Formula, Symmetry, Functional, Result
Y5Zn2Sn intermetallic, "I4/mcm, No. 140", r²SCAN, interband ε2 at 3 eV 7.9; interband ε2 at 5 eV 7.3
indium gallium telluride InGaTe, "P3m1, No. 156", r²SCAN+rVV10, magnitude of CQ(Ga) 4.52 MHz; Ga NQR frequency ν_NQR (highest line) 2.26 MHz; electric field gradient (EFG) Vzz at tellurium nuclei 4.68 ×10²¹ V/m²; asymmetry parameter of the electric field gradient at Te 0.00